When C₁₄H₁₄ClNO₄ (Cc) is calculated with r2SCAN+rVV10, the volume per atom is 9.8 Å3/atom. When Mg₆Pd₅Pt (Cmmm) is calculated with r²SCAN, the volume per atom is 15.6 Å3/atom. We ran r2SCAN+rVV10 on C19H11Cl2CuN3OS2 (P-1) and found that its volume per atom is 11.5 Å3/atom. When B₂Ir₂Mg (I4/mmm) is calculated with r²SCAN, the volume per atom is 11.9 Å3/atom.